Computed values

CCCHCHCC/Mo(111) adsorption system | rev-vdW-DF2 | shortest bond from adsorbate C to surface Mo: 2.18 Å | longest C-C bond length within the adsorbate: 1.46 Å | C-H bond length within the adsorbate: 1.09 Å